Simulation summary

Crystal & Case & Theory & Remark & Sn 3d5/2 XPS peak position on a binding-energy scale zeroed at the adsorbate-free surface's vacuum level and calibrated with one measured line [eV] \\
\hline
amorphous SiO₂ surface at a coverage of 4.1 OH per nm² & Sn atom (in a molecule with no bond to the surface; bonded to 4 N) of intact adsorbed Sn(NMe2)4, coverage 0.69 per nm² & HSE06 ΔSCF on r2SCAN+rVV10 geometries & its lab check passed, but had no case like this; one small patch, and a learned potential made the glass; the surface is metastable, as it has a lower form; its calibration, in a metal, may not carry over; at best metastable, as a reacted form is lower & 492.51 \\